When a Zn atom (bonded to 4 O at 1.93 to 2.03 Å) (the higher in coupling of 2 such) in amorphous Ga-Zn oxide (Ga:Zn = 1:1) (defect-free, quenched sample 4) is calculated with DFT-r2SCAN (remark: such values missed their lab check; a learned potential made the glass), the quadrupole coupling C_Q of ⁶⁷Zn is 16.4 MHz and the field-gradient asymmetry η is 0.63. We ran DFT-r2SCAN on a Zn atom (bonded to 4 O; 3.56 Å from the defect) at an O vacancy (charge 0; the missing O was bonded to 2 Ga and 1 Zn; nearest metals Ga at 1.2 Å, Ga at 1.5 Å, Zn at 2.7 Å, Ga at 3.5 Å and Zn at 3.6 Å) in amorphous GaZnO_x (Ga/Zn = 2/1) (remark: such values missed their lab check; a learned potential made the glass; includes a lasting rearrangement of the glass; the sign means little, as η is near 1) and found that its quadrupole coupling C_Q of ⁶⁷Zn is 10.3 MHz and its field-gradient asymmetry η is 0.93. We ran DFT-r2SCAN on a Zn atom (bonded to 4 O at 1.91 to 2.10 Å) in amorphous GaZnO_x (Ga/Zn = 1/5) (defect-free, quenched sample 6) (remark: such values missed their lab check; a learned potential made the glass) and found that its quadrupole coupling C_Q of ⁶⁷Zn is 19.0 MHz and its field-gradient asymmetry η is 0.77. When a Zn atom (bonded to 4 O; to 5 O without the defect; 3.51 Å from the defect) at an O vacancy with one H 4.2 Å away (charge -1; as H on metal; the missing O was bonded to 1 Ga and 3 Zn; the metals nearest to the vacant site are Zn at 1.4 Å, Zn at 1.4 Å, Zn at 1.6 Å, Zn at 3.4 Å and Zn at 3.4 Å) in amorphous In-Ga-Zn oxide (In:Ga:Zn = 1:3:6) is calculated with HSE06 on r2SCAN geometries (remark: such values missed their lab check; a learned potential made the glass; metals trap two of the electrons, and in HSE06 such forms are almost never as stable as charge +1), the quadrupole coupling C_Q of ⁶⁷Zn is -27.4 MHz. We ran LAK on r2SCAN geometries on a Zn atom (bonded to 5 O; 3.80 Å from the defect) at interstitial H (charge -1; as a hydroxyl; nearest metals Zn at 2.5 Å, Zn at 2.7 Å, Zn at 2.8 Å, Zn at 2.8 Å and Ga at 3.0 Å) in In-Ga-Zn oxide (amorphous, 1:1:4 metal atomic ratio) (remark: such values missed their lab check; a learned potential made the glass; metals trap two of the electrons, and in HSE06 such forms are almost never as stable as charge +1) and found that its quadrupole coupling C_Q of ⁶⁷Zn is 27.7 MHz. We ran HSE06 on r2SCAN geometries on a Zn atom (bonded to 4 O; 3.24 Å from the defect) at an O vacancy holding one H (charge -1; as H on metal; the missing O was bonded to 4 Zn; nearest metals Zn at 1.7 Å, Zn at 1.8 Å, Zn at 2.3 Å, Zn at 3.2 Å and Zn at 3.4 Å) in amorphous In-Zn oxide (In:Zn = 1:2) (remark: such values missed their lab check; a learned potential made the glass; it may ionize in a larger cell; metals trap two of the electrons, and in HSE06 such forms are almost never as stable as charge +1; includes a lasting rearrangement of the glass) and found that its quadrupole coupling C_Q of ⁶⁷Zn is 6.4 MHz. When a Zn atom (bonded to 5 O at 1.93 to 2.23 Å) in In-Ga-Zn oxide (amorphous, 2:1:3 metal atomic ratio) (defect-free, quenched sample 5) is calculated with HSE06 on r2SCAN geometries (remark: such values missed their lab check; a learned potential made the glass), the quadrupole coupling C_Q of ⁶⁷Zn is -26.5 MHz. When a Zn atom (with a share of the trapped electrons; neighbours O at 1.98, 2.05 and 2.12 Å; nearest metal Zn at 2.37 Å; 2.39 Å from the defect) at interstitial H (charge -1; as a hydroxyl; nearest metals Zn at 2.4 Å, Zn at 2.5 Å, Zn at 2.7 Å, Zn at 2.8 Å and Zn at 2.8 Å) in amorphous InZnO_x (In/Zn = 1/5) is calculated with LAK on r2SCAN geometries (remark: such values missed their lab check; a learned potential made the glass; it may ionize in a larger cell; metals trap two of the electrons, and in HSE06 such forms are almost never as stable as charge +1), the quadrupole coupling C_Q of ⁶⁷Zn is 24.5 MHz and the field-gradient asymmetry η is 0.40. When a Zn atom (bonded to 4 O; 3.29 Å from the defect) at an O vacancy holding one H (charge +1; as H on metal; the missing O was bonded to 2 Ga and 1 Zn; nearest metals Zn at 1.9 Å, Ga at 2.0 Å, Ga at 2.4 Å, Zn at 3.2 Å and Ga at 3.3 Å) in amorphous Ga-Zn oxide (Ga:Zn = 1:2) is calculated with HSE06 on r2SCAN geometries (remark: such values missed their lab check; a learned potential made the glass), the quadrupole coupling C_Q of ⁶⁷Zn is 21.2 MHz. When a Zn atom (bonded to 4 O; 3.50 Å from the defect) at an O vacancy holding one H (charge -1; as H on metal; the missing O was bonded to 1 In, 1 Ga and 1 Zn; nearest metals Ga at 1.5 Å, Zn at 1.9 Å, In at 2.0 Å, Zn at 3.4 Å and Zn at 3.7 Å) in amorphous In-Ga-Zn oxide (In:Ga:Zn = 2:1:2) is calculated with DFT-r2SCAN (remark: such values missed their lab check; a learned potential made the glass; it may ionize in a larger cell; metals trap two of the electrons, and in HSE06 such forms are almost never as stable as charge +1), the quadrupole coupling C_Q of ⁶⁷Zn is -16.1 MHz and the field-gradient asymmetry η is 0.58. When a Zn atom (bonded to 4 O; 3.80 Å from the defect) at an O vacancy holding one H (charge -1; as H on metal; the missing O was bonded to 1 In, 1 Ga and 1 Zn; nearest metals Ga at 1.6 Å, Zn at 1.7 Å, In at 2.5 Å, Zn at 3.2 Å and Ga at 3.2 Å) in In-Ga-Zn oxide (amorphous, 1:2:1 metal atomic ratio) is calculated with LAK on r2SCAN geometries (remark: such values missed their lab check; a learned potential made the glass; metals trap two of the electrons, and in HSE06 such forms are almost never as stable as charge +1; the sign means little, as η is near 1), the quadrupole coupling C_Q of ⁶⁷Zn is 31.2 MHz. We ran HSE06 on r2SCAN geometries on a Zn atom (bonded to 4 O; 3.67 Å from the defect) at an O vacancy holding one H (charge -1; as H on metal; the missing O was bonded to 1 In, 1 Ga and 1 Zn; nearest metals Zn at 2.2 Å, Ga at 2.2 Å, In at 2.5 Å, Ga at 2.8 Å and Zn at 3.1 Å) in In-Ga-Zn oxide (amorphous, 1:4:1 metal atomic ratio) (remark: such values missed their lab check; a learned potential made the glass; it may ionize in a larger cell; metals trap two of the electrons, and in HSE06 such forms are almost never as stable as charge +1) and found that its quadrupole coupling C_Q of ⁶⁷Zn is 24.4 MHz. When a Zn atom (bonded to 4 O; 3.12 Å from the defect) at interstitial H (charge +1; as a hydroxyl; nearest metals Ga at 2.4 Å, Zn at 2.5 Å, In at 2.6 Å, In at 3.1 Å and Zn at 3.1 Å) in a-InGaZnO₄ (cooling rate 3 K/ps) is calculated with LAK on r2SCAN geometries (remark: such values missed their lab check; a learned potential made the glass), the quadrupole coupling C_Q of ⁶⁷Zn is 26.5 MHz. When a Zn atom (bonded to 5 O at 1.92 to 2.27 Å) in amorphous Ga-Zn oxide (Ga:Zn = 5:1) (defect-free, quenched sample 7) is calculated with DFT-r2SCAN (remark: such values missed their lab check; a learned potential made the glass; the sign means little, as η is near 1), the quadrupole coupling C_Q of ⁶⁷Zn is 16.2 MHz and the field-gradient asymmetry η is 0.94. When a Zn atom (neighbours O at 1.92, 2.00 and 2.05 Å; H at 1.69 Å; nearest metal Zn at 3.03 Å; 1.69 Å from the defect) at an O vacancy holding one H (charge +1; as H on metal; the missing O was bonded to 1 Ga and 3 Zn; nearest metals Zn at 1.8 Å, Zn at 1.8 Å, Zn at 2.2 Å, Ga at 2.7 Å and Zn at 3.3 Å) in In-Ga-Zn oxide (amorphous, 1:1:2 metal atomic ratio) is calculated with LAK on r2SCAN geometries (remark: such values missed their lab check; a learned potential made the glass; the sign means little, as η is near 1), the quadrupole coupling C_Q of ⁶⁷Zn is 13.0 MHz and the field-gradient asymmetry η is 0.99. We ran HSE06 on r2SCAN geometries on a Zn atom (bonded to 6 O at 2.05 to 2.25 Å) in amorphous InZnO_x (In/Zn = 1/1) (defect-free, quenched sample 6) (remark: such values missed their lab check; a learned potential made the glass) and found that its quadrupole coupling C_Q of ⁶⁷Zn is -7.4 MHz. When a Zn atom (bonded to 5 O at 2.01 to 2.17 Å) in In-Ga-Zn oxide (amorphous, 5:1:6 metal atomic ratio) (defect-free, quenched sample 6) is calculated with DFT-r2SCAN (remark: such values missed their lab check; a learned potential made the glass), the quadrupole coupling C_Q of ⁶⁷Zn is 14.9 MHz and the field-gradient asymmetry η is 0.59. When a Zn atom (neighbours O at 1.97, 1.98 and 2.12 Å; H at 1.63 Å; nearest metal Zn at 2.93 Å; 1.63 Å from the defect) at interstitial H (charge -1; as H on metal; nearest metals Zn at 1.6 Å, Zn at 1.7 Å, Zn at 2.8 Å, Zn at 3.1 Å and Zn at 3.2 Å) in amorphous InZnO_x (In/Zn = 1/3) is calculated with HSE06 on r2SCAN geometries (remark: such values missed their lab check; a learned potential made the glass; usually not the lowest form at this charge; includes a lasting rearrangement of the glass), the quadrupole coupling C_Q of ⁶⁷Zn is 12.4 MHz and the field-gradient asymmetry η is 0.32. We ran LAK on r2SCAN geometries on a Zn atom (bonded to 4 O; 3.57 Å from the defect) at an O vacancy holding one H (charge -1; as H on metal; the missing O was bonded to 1 In and 2 Zn; nearest metals Zn at 1.8 Å, In at 1.9 Å, Zn at 1.9 Å, In at 3.1 Å and Ga at 3.5 Å) in amorphous In-Ga-Zn oxide (In:Ga:Zn = 3:1:2) (remark: such values missed their lab check; a learned potential made the glass; it may ionize in a larger cell; metals trap two of the electrons, and in HSE06 such forms are almost never as stable as charge +1) and found that its quadrupole coupling C_Q of ⁶⁷Zn is -28.4 MHz. When a Zn atom (bonded to 4 O; 3.48 Å from the defect) at interstitial H (charge -1; as a hydroxyl; nearest metals Zn at 2.6 Å, Zn at 2.6 Å, In at 2.6 Å, In at 2.6 Å and Ga at 2.7 Å) in In-Ga-Zn oxide (amorphous, 5:1:3 metal atomic ratio) is calculated with LAK on r2SCAN geometries (remark: such values missed their lab check; a learned potential made the glass; metals trap two of the electrons, and in HSE06 such forms are almost never as stable as charge +1; includes a lasting rearrangement of the glass), the quadrupole coupling C_Q of ⁶⁷Zn is -9.0 MHz. We ran DFT-r2SCAN on a Zn atom (bonded to 5 O; to 4 O without the defect; 2.50 Å from the defect) at interstitial H (charge -1; as a hydroxyl; nearest metals Zn at 2.5 Å, Zn at 2.7 Å, In at 2.7 Å, In at 3.0 Å and In at 3.0 Å) in amorphous InZnO_x (In/Zn = 2/1) (remark: such values missed their lab check; a learned potential made the glass; the structure isn't a minimum in HSE06; it may ionize in a larger cell; metals trap two of the electrons, and in HSE06 such forms are almost never as stable as charge +1; includes a lasting rearrangement of the glass) and found that its quadrupole coupling C_Q of ⁶⁷Zn is 21.9 MHz and its field-gradient asymmetry η is 0.85.